Calculated properties

Q: What does LAK on r²SCAN geometries give for an O atom (bonded to 1 In, 1 Ga and 2 Zn; 3.90 Å from the defect) at interstitial H (charge -1; as H on metal; nearest metals Zn at 1.8 Å, In at 2.0 Å, In at 2.4 Å, Ga at 2.7 Å and Ga at 2.7 Å) in a-InGaZnO<sub>4</sub> obtained at a quenching rate of 3 K ps⁻¹ (remark: such values missed their lab check; a learned potential made the glass; usually not the lowest form at this charge)?
A: The ¹⁷O C_Q is 1.69 MHz.